zircon (ZrSiO4), (F_O–V_Si) defect complex, charge 0, spin 1/2, about Cs symmetry, nucleus: F with 2 Zr at 2.04 to 2.24 Å, part of the defect, 2.65 Å from the atom with the most spin / HSE06 (remark: in a test radical the isotropic part was over 25% off the all-electron value) / ¹⁹F hyperfine A-tensor eigenvalue with the smallest absolute value -3.03 MHz / ¹⁹F hyperfine A-tensor eigenvalue with the second-largest absolute value -7.45 MHz / largest-magnitude principal value of the ¹⁹F hyperfine tensor -11.6 MHz / core spin-polarization component of the ¹⁹F isotropic HFCC -0.46 MHz
4H-carborundum, (F_C–P_C) defect complex, 4H polytype, charge +1, spin 1/2, on the quasi-cubic site of C and the quasi-cubic site of C, about C1 symmetry, nucleus: F with 1 Si at 1.63 Å, part of the defect, 2.23 Å from the atom with the most spin / HSE06 (remark: in a test radical the isotropic part was over 25% off the all-electron value) / ¹⁹F hyperfine A-tensor eigenvalue with the smallest absolute value 476 MHz / ¹⁹F hyperfine A-tensor eigenvalue with the second-largest absolute value 481 MHz / largest-magnitude principal value of the ¹⁹F hyperfine tensor 633 MHz / core spin-polarization component of the ¹⁹F isotropic HFCC -22.5 MHz
wurtzite gallium mononitride, (F_N–F_N) defect complex, charge +1, spin 1/2, about C1 symmetry, nucleus: F with 2 Ga at 1.94 to 2.02 Å and 1 F at 2.22 Å, part of the defect, 4.18 Å from the atom with the most spin / HSE06 (remark: this charge is never the stable one; rough, as it's sensitive to the k-mesh; in a test radical the isotropic part was over 25% off the all-electron value) / ¹⁹F hyperfine A-tensor eigenvalue with the smallest absolute value 2.72 MHz / ¹⁹F hyperfine A-tensor eigenvalue with the second-largest absolute value 3.54 MHz / largest-magnitude principal value of the ¹⁹F hyperfine tensor 5.40 MHz / core spin-polarization component of the ¹⁹F isotropic HFCC -0.11 MHz
m-zirconium(IV) oxide, (F_O–Ga_Zr) defect complex, charge -1, spin 1/2, on the O site with 3 Zr at a mean 2.09 Å, about C1 symmetry, nucleus: F with 2 Zr at 2.09 to 2.21 Å, part of the defect, 2.43 Å from the atom with the most spin / HSE06 (remark: this charge is never the stable one; in a test radical the isotropic part was over 25% off the all-electron value) / ¹⁹F hyperfine A-tensor eigenvalue with the smallest absolute value 419 MHz / ¹⁹F hyperfine A-tensor eigenvalue with the second-largest absolute value 422 MHz / largest-magnitude principal value of the ¹⁹F hyperfine tensor 519 MHz / core spin-polarization component of the ¹⁹F isotropic HFCC -13.2 MHz
HfZrO4 (Pc), F on O's site next to N on O's site, polar orthorhombic phase, Hf and Zr in alternate (001) planes, charge +1, spin 1/2, on the O site with 1 Hf and 2 Zr at a mean 2.11 Å and the O site with 2 Hf and 1 Zr at a mean 2.11 Å, about C1 symmetry, nucleus: F with 2 Zr at 2.14 to 2.29 Å and 1 Hf at 2.31 Å, part of the defect, 2.85 Å from the atom with the most spin / HSE06 (remark: this charge is never the stable one; in a test radical the isotropic part was over 25% off the all-electron value) / ¹⁹F hyperfine A-tensor eigenvalue with the smallest absolute value -3.67 MHz / ¹⁹F hyperfine A-tensor eigenvalue with the second-largest absolute value -8.78 MHz / largest-magnitude principal value of the ¹⁹F hyperfine tensor -9.93 MHz / core spin-polarization component of the ¹⁹F isotropic HFCC 0.52 MHz